Computed values

monoclinic zirconia, complex formed by Nb incorporated on the Zr sublattice and Ga incorporated on the Zr sublattice, charge +1, spin 1/2, about C1 symmetry, nucleus: O with 3 Zr at 2.04 to 2.20 Å, 2.73 Å from the atom with the most spin by r²SCAN on HSE06 geometries (remark: a lower, rearranged state exists; the sign means little, as η is near 1) -> quadrupole coupling eQVzz/h of ¹⁷O 1.22 MHz
a single In adatom at a close-packed step of Mo(110) by RPBE (remark: the same calculation in r2SCAN+rVV10 missed its lab check on metal adatoms) -> adsorption energy at the step's foot, from the free atom (negative if bound) -3.130 eV
hydroxylated α-Al₂O₃(11̄02) (4.1 terminal OH/nm², 4.1 bridging OH/nm²), band of the bend of OH bonded to Al (one mode per cell) at the reacting site before the step O-H* + SiMe3(NMe2) → O-SiMe3* + HNMe2, 1.2 nm² cell by PBEsol (remark: such values missed their lab check in r2SCAN+rVV10) -> harmonic wavenumber 746 cm-1
In₂O₃ with an amorphous structure, O atom (bonded to 4 In; 2.62 Å from the defect) at an O vacancy (charge +2; the missing O was bonded to 4 In; nearest metals In at 2.5 Å, In at 2.5 Å, In at 2.5 Å, In at 2.7 Å and In at 3.5 Å) by LAK on r²SCAN geometries (remark: such values missed their lab check; a learned potential made the glass; the sign means little, as η is near 1) -> quadrupole coupling C_Q of ¹⁷O -1.49 MHz
As on Si's site with added H near the interface of SiO2 on Si0.75Ge0.25(001) strained to Si, 3.5 Å into the Si0.75Ge0.25 from interface 1 by r2SCAN (remark: one site in one model; the passivant doesn't stay bonded at the defect; its depth differs with its charge; not checked against measurements) -> binding energy (positive if bound) relative to a free H atom (Fermi level at the VBM of Si0.75Ge0.25) 1.14 eV, binding energy (positive if bound) relative to a free H atom (Fermi level at mid-gap of Si0.75Ge0.25) 1.43 eV, binding energy (positive if bound) relative to a free H atom (Fermi level at the CBM of Si0.75Ge0.25) 1.71 eV
outward migration of atomic nitrogen at the aluminum-terminated (110) surface of Al₃Ti, the most weakly bound atom of an adsorbed layer of 10.0 N atoms/nm² (7 per cell), with the others left on the surface, from its most stable site 2.15 to 5 Å deep to that up to 2.15 Å deep by RPBE on rescaled rev-vdW-DF2 geometries (remark: not checked against measurements; the layer reconstructs the surface, and other reconstructions may be lower; a whole plane shifted sideways, so it may depend on the slab's size; the saddle leads to a state with a displaced host atom; not the effective barrier, as the route passes a lower minimum that would trap the atom) -> energy of the saddle point relative to the starting site (without zero-point energy) 0.69 eV
molybdenum monocarbide (MoC) (P6̄m2), Ir diffusing interstitially by r2SCAN -> Bader charge of Ir (at the transition state) -0.44 e, magnetic moment of Ir (at the transition state) 0 μB, relaxation volume (at the transition state) 22.5 Å³, shortest Ir-C distance (at the transition state) 2.01 Å, shortest Ir-Mo distance (at the transition state) 2.33 Å
indium gallium oxide (amorphous, 1 In per 5 Ga), Ga atom (bonded to 4 O and 1 H; to 5 O without the defect; 1.88 Å from the defect) at an O vacancy holding one H (charge +1; as H on metal; the missing O was bonded to 4 Ga; nearest metals Ga at 1.9 Å, Ga at 2.1 Å, Ga at 2.5 Å, Ga at 2.7 Å and Ga at 3.0 Å) by r2SCAN (remark: such values missed their lab check; a learned potential made the glass; the structure isn't a minimum in HSE06; includes a lasting rearrangement of the glass; the sign means little, as η is near 1) -> quadrupole coupling C_Q of ⁷¹Ga 10.6 MHz, field-gradient asymmetry η 0.97
zinc-blende-type AlN alloyed with Be and Sn at cation fractions of 4.17% and 4.17%, respectively, stress-free, one quasi-random Al44Be2Sn2N48 cell by LDA (remark: not checked against measurements) -> energy relative to the wurtzite phase 50.1 meV per formula unit
wurtzite AlN with Zn on 4.17% of the cation sites and O on 4.17% of the anion sites, stress-free, one quasi-random Al46Zn2N46O2 cell, uniform polarization reversal through the layered hexagonal structure by PBEsol -> spontaneous polarization (half the charge switched along c) 132.1 μC/cm²
In-Ga-Zn oxide (amorphous, 1:1:2 metal atomic ratio), O atom (bonded to 1 Ga and 2 Zn; 3.65 Å from the defect) at an O vacancy holding two H (charge +2; as one H on metal and a hydroxyl; the missing O was bonded to 1 Ga and 2 Zn; nearest metals Ga at 1.9 Å, Zn at 2.0 Å, Zn at 2.5 Å, Ga at 3.3 Å and Zn at 3.4 Å) by r2SCAN (remark: such values missed their lab check; a learned potential made the glass) -> quadrupole coupling C_Q of ¹⁷O -3.32 MHz, field-gradient asymmetry η 0.85
rutile germanium dioxide, Pd incorporated on the Ge sublattice, net spin 0 μB at charge 0 and 1 μB at charge -1 by DD-r²SCAN (remark: such values missed their lab check) -> relaxation energy (charge 0, from the geometry of charge -1) 1.10 eV, Huang Rhys factor (charge 0, from the geometry of charge -1) 15, effective phonon energy (charge 0, along the 0/-1 configuration coordinate) 67 meV, relaxation energy (charge -1, from the geometry of charge 0) 1.17 eV, Huang Rhys factor (charge -1, from the geometry of charge 0) 16, effective phonon energy (charge -1, along the 0/-1 configuration coordinate) 68 meV